Calculated properties

B2GP-PLYP-D3(BJ)//ωB97X-D3(BJ) gives the gas-phase dissociation HfCpMe3 → HfCpMe2 + CH3 (remark: not checked against measurements) a ΔE_diss(0 K) of 3.36 eV.